First-principles data

Task: estimate the PBE+D3(BJ) result for BrHg2P (R3m) (biaxially strained by +3% in the (0001) plane).
Answer: ε⊥ (normal to the (0001) plane) -1.712 %

Task: estimate the DFT (r2SCAN) result for yttrium(III) oxide (Pccn).
Answer: crystallographic density Dx 5.095 g/cm3, average distance from each atom to its closest neighbor 2.207 angstrom, cell parameter a 3.933 angstrom, b-axis lattice constant 12.24 angstrom, lattice parameter c 6.113 angstrom and shortest Y nearest-neighbor distance 2.197 angstrom
Experiment gives Y2O3 (cubic, Ia-3) a density of 5 g/cm³ (theoretical density, X-ray and pycnometer).

Task: estimate the DFT (r2SCAN) result for ordered CdTe0.5Se0.5 (Cm) (+1.5% strain applied along the [010] axis).
Answer: cell parameter a 16.52 angstrom, b-axis lattice constant 4.568 angstrom, lattice parameter c 7.691 angstrom, crystallographic density Dx 5.574 g/cm3, average distance from each atom to its closest neighbor 2.714 angstrom and shortest Cd–neighbor distance in the first coordination shell 2.661 angstrom

Task: estimate the rev-vdW-DF2 result for Na3HF2 (C2/m) (+0.8% uniaxial strain along [100]).
Answer: electron effective mass 1.03 m₀

Q: What does DFT (PBEsol) give for WC-type niobium mononitride (biaxially strained by +1% in the (0001) plane)?
A: The lowest optical-branch frequency at the BZ center (negative for an imaginary mode) is 513.0 cm^-1.

Q: What does DFT (PBEsol) give for Ba3Sn2 (P4_32_12) (+0.5% strain applied along the [001] axis)?
A: The atomic volume is 38.1 Å3/atom.

Task: estimate the DFT (PBEsol) result for titania(B) (C2/m) (biaxially strained by +2.4% in the (001) plane).
Answer: strain-induced change in total energy 14.38 meV per atom and avg. in-plane stress (+ = tension) 7.856 GPa

Task: estimate the MACE-MPA-0 (machine-learned potential) result for NbO4Ru (Cmmm) (-2.4% strain applied along the [010] axis).
Answer: strain-induced change in total energy 5.032 meV per atom and uniaxial stress (+ tensile, − compressive) -5.855 GPa

Q: What does DFT (r2SCAN) give for silver gallium ditelluride (I-42d)?
A: The m.p. is 943.0 K.
Experimentally, it has a melting point of 717 °C.

Task: estimate the DFT (LDA) result for CuAu-type In0.5Ga0.5P (remark: doubtful: it includes the strain energy of another functional's geometry).
Answer: ΔHf -0.29 eV/atom

Task: estimate the PBE+D3 result for ordered Ge0.9Si0.1 (R3m).
Answer: atomic volume 23.4 Å3/atom

Task: estimate the DFT (PBEsol) result for GaInO3 (R3c).
Answer: crystallographic density Dx 6.981 g/cm3, average distance from each atom to its closest neighbor 1.979 angstrom, cell parameter a 5.268 angstrom, lattice parameter c 13.81 angstrom and avg. NN distance at the Ga site (6 neighbors) 2.025 angstrom